Simulation summary

Q: What does harmonic transition-state theory on optB88-vdW//rev-vdW-DF2 give for CH$_3$CH(CH$_3$)OH* → CH$_3$C(CH$_3$)OH* + H* on Ru(0001) at an hfac precoverage of 1.3 nm⁻² (1.59 nm² cell, hfac: hexafluoroacetylacetonate) (remark: the same calculation in rev-vdW-DF2 missed its lab check on clean surfaces' barriers; any barrier to entering the layer is left out; may be too fast, as any rise to the separated fragments isn't counted)?
A: The log10 of the reactive sticking probability at 300 °C, assuming no blocking by the layer is -0.1.

Task: estimate the harmonic transition-state theory on rev-vdW-DF2 result for the reaction Ni(CH2CHCH2)(Cp)* → Ni(CH2CHCH)(Cp)* + H* on Ni/Si-terminated NiSi(111) precovered with 2.6 N(CH3)2 per nm² (1.16 nm² cell) (remark: this method missed its lab check on clean surfaces' barriers; the layer rearranges into a higher form than its reference, and a lower one may exist; the barrier may be too low, as DFT didn't follow the whole path; any barrier to entering the layer is left out; may be too fast, as any rise to the separated fragments isn't counted).
Answer: log10 of the reactive sticking probability at 300 °C, assuming no blocking by the layer -3.7